Simulation summary

According to r2SCAN+rVV10, a shorted capacitor of wurtzite Al0.67Sc0.33N (0001) between Mo(110) electrodes (8 cation planes thick, ordered alloy with zigzag chains of the rarer cation, bcc Mo strained to fit the film, abrupt single-domain model, polarized from bottom to top, with one N vacancy in the layer of cation plane 4 from the bottom, one per 83 Å², neutral cell, planes counted from the interface that the polarization points away from) (remark: not checked against measurements) has an out-of-plane polar cation-anion offset in cation plane 7 of 0.54 Å and an out-of-plane polar cation-anion offset in cation plane 8 of 0.57 Å.
At the r2SCAN+rVV10 level, a metal-ferroelectric-metal stack of (001)-oriented P4mm KNbO3 and Pt(001) electrodes at zero bias (16 cation layers, NbO2 below, KO above, fcc Pt lattice-matched to the film, abrupt interfaces, monodomain, polarization oriented toward the top interface, numbering from the bottom interface (P points away from it)) (remark: not checked against measurements) shows an out-of-plane polar cation-anion offset in cation plane 7 of 0.16 Å, an out-of-plane polar cation-anion offset in cation plane 8 of 0.11 Å, an out-of-plane polar cation-anion offset in cation plane 9 of 0.16 Å, an out-of-plane polar cation-anion offset in cation plane 10 of 0.11 Å, an out-of-plane polar cation-anion offset in cation plane 11 of 0.16 Å and an out-of-plane polar cation-anion offset in cation plane 12 of 0.11 Å.
At the r2SCAN+rVV10 level, a shorted capacitor of wurtzite Al0.67Sc0.33N (0001) on Pt(111) and under Zr-ended ZrN(111) (8 cation planes thick, ordered alloy with zigzag chains of the rarer cation, fcc Pt and rock-salt ZrN strained to fit the film, abrupt single-domain model, polarized away from the top interface, planes counted from the interface that the polarization points away from) (remark: not checked against measurements) shows an out-of-plane polar cation-anion offset in cation plane 7 of 0.54 Å and an out-of-plane polar cation-anion offset in cation plane 8 of 0.59 Å.
According to r2SCAN+rVV10, a short-circuited asymmetric capacitor of tetragonal PbTiO3 (001) (P4mm) on SrRuO3(001) with SrO termination, topped by Ir(001) (17 cation planes thick, ending in TiO2, cubic perovskite SrRuO3 and fcc Ir strained to fit the film, abrupt single-domain model, polarized away from the top interface, reached by spontaneous reversal from the opposite polarity, planes counted from the interface that the polarization points away from) (remark: not checked against measurements) has an out-of-plane polar cation-anion offset in cation plane 7 of 0.28 Å, an out-of-plane polar cation-anion offset in cation plane 8 of 0.36 Å, an out-of-plane polar cation-anion offset in cation plane 9 of 0.28 Å, an out-of-plane polar cation-anion offset in cation plane 10 of 0.36 Å, an out-of-plane polar cation-anion offset in cation plane 11 of 0.28 Å and an out-of-plane polar cation-anion offset in cation plane 12 of 0.36 Å.
At the r2SCAN+rVV10 level, a metal-ferroelectric-metal stack of (001)-oriented P4mm KNbO3 and Au(001) electrodes at zero bias (16-cation-plane film with NbO2 bottom and KO top terminations, fcc Au electrodes matched to the film in-plane lattice, sharp interfaces, single domain, P pointing to the top interface after spontaneously switching from the opposite state, planes counted from the bottom interface) (remark: not checked against measurements) shows an out-of-plane polar cation-anion offset in cation plane 7 of 0.20 Å, an out-of-plane polar cation-anion offset in cation plane 8 of 0.15 Å, an out-of-plane polar cation-anion offset in cation plane 9 of 0.20 Å, an out-of-plane polar cation-anion offset in cation plane 10 of 0.15 Å, an out-of-plane polar cation-anion offset in cation plane 11 of 0.20 Å and an out-of-plane polar cation-anion offset in cation plane 12 of 0.15 Å.
At the r2SCAN+rVV10 level, a metal-ferroelectric-metal stack of (001)-oriented P4mm PbZr0.5Ti0.5O3 and Cu(001) electrodes at zero bias (16 cation planes thick, ending in (Zr,Ti)O2 below and PbO above, ordered alloy, fcc Cu strained to fit the film, single domain, polarized toward the top interface, planes counted from the interface that the polarization points away from) (remark: not checked against measurements) shows an out-of-plane polar cation-anion offset in cation plane 7 of 0.35 Å, an out-of-plane polar cation-anion offset in cation plane 8 of 0.47 Å, an out-of-plane polar cation-anion offset in cation plane 9 of 0.35 Å, an out-of-plane polar cation-anion offset in cation plane 10 of 0.47 Å, an out-of-plane polar cation-anion offset in cation plane 11 of 0.35 Å and an out-of-plane polar cation-anion offset in cation plane 12 of 0.46 Å.
According to r2SCAN+rVV10, a shorted capacitor of wurtzite Al0.86Sc0.14N (0001) between N-ended TaN(111) electrodes (8 cation planes thick, ordered alloy with zigzag chains of the rarer cation, rock-salt TaN strained to fit the film, abrupt single-domain model, planes counted from the interface that the polarization points away from) (remark: not checked against measurements; an electrode reconstructed) has an out-of-plane polar cation-anion offset in cation plane 7 of 0.56 Å and an out-of-plane polar cation-anion offset in cation plane 8 of 0.59 Å.
According to r2SCAN+rVV10, an orthorhombic (Pca2_1) Hf0.5Zr0.5O2(001) ferroelectric capacitor with N-terminated TiN(111) electrodes at zero bias (8 cation planes thick, ordered alloy, rock-salt TiN strained to fit the film, abrupt single-domain model, polarization counted from cubic fluorite, with 1 O added for each outermost cation at its top interface, polarized away from the top interface, planes counted from the interface that the polarization points away from) (remark: not checked against measurements; an electrode reconstructed) has an out-of-plane polar cation-anion offset in cation plane 7 of 0.36 Å.
At the r2SCAN+rVV10 level, a short-circuited stack of SrO-ended SrRuO3(001) bottom electrode, tetragonal P4mm BaTiO3 (001) film and SrO-ended SrVO3(001) top electrode (17 cation planes thick, ending in TiO2, cubic perovskite SrRuO3 and cubic perovskite SrVO3 strained to fit the film, abrupt single-domain model, polarized away from the top interface, reached by spontaneous reversal from the opposite polarity, planes counted from the interface that the polarization points away from) (remark: not checked against measurements) shows an out-of-plane polar cation-anion offset in cation plane 7 of 0.12 Å, an out-of-plane polar cation-anion offset in cation plane 8 of 0.11 Å, an out-of-plane polar cation-anion offset in cation plane 9 of 0.12 Å, an out-of-plane polar cation-anion offset in cation plane 10 of 0.11 Å, an out-of-plane polar cation-anion offset in cation plane 11 of 0.12 Å and an out-of-plane polar cation-anion offset in cation plane 12 of 0.11 Å.
According to r2SCAN+rVV10, a short-circuited W(110)/ZrO2(001)/W(110) capacitor with a polar Pca2_1 film (8 cation planes thick, bcc W strained to fit the film, abrupt single-domain model, polarization counted from cubic fluorite, with 1/2 O added and 1/2 H added for each outermost cation at its top interface, polarized away from the top interface, planes counted from the interface that the polarization points away from) (remark: not checked against measurements) has an out-of-plane polar cation-anion offset in cation plane 7 of 0.32 Å.
At the r2SCAN+rVV10 level, a metal-ferroelectric-metal stack of (001)-oriented P4mm BaTiO3 and Pt(001) electrodes at zero bias (N = 17 cation planes, TiO2-terminated, fcc Pt with the film's in-plane lattice constant, sharp-interface single-domain model, Al on all terminal cation sites of the top interface, upward polarization, plane numbering starting at the bottom interface) (remark: not checked against measurements) shows an out-of-plane polar cation-anion offset in cation plane 7 of 0.11 Å, an out-of-plane polar cation-anion offset in cation plane 8 of 0.09 Å, an out-of-plane polar cation-anion offset in cation plane 9 of 0.11 Å, an out-of-plane polar cation-anion offset in cation plane 10 of 0.09 Å, an out-of-plane polar cation-anion offset in cation plane 11 of 0.11 Å and an out-of-plane polar cation-anion offset in cation plane 12 of 0.09 Å.